Computed values

[r2SCAN on HSE06 geometries] ferroelectric orthorhombic HfO2, La_Hf-V_O, charge 0, spin 1/2, on the O site with 3 Hf at a mean 2.10 Å, about C1 symmetry, nucleus: O with 4 Hf at 2.12 to 2.24 Å, 2.17 Å from the atom with the most spin (remark: the electron may be partly the host's own): oxygen-17 quadrupole coupling constant (QCC) = -1.49 MHz, spin density integrated over the atom's Voronoi cell = 0.010 electrons
[optB88-vdW//rev-vdW-DF2] the reaction (CH3)2NNH2* → N(CH3)2* + NH2* on Mo(110) precovered with 5.3 I per nm², 1.12 nm² cell (remark: the same calculation in rev-vdW-DF2 missed its lab check on clean surfaces' barriers; the barrier may be too high, as the path starts above the reactants' lowest state; the layer rearranges into a higher form than its reference, and a lower one may exist): forward activation barrier from the adsorbed reactant = 0.76 eV, ΔΔE_TS (covered − clean, each vs. gas phase) = 1.25 eV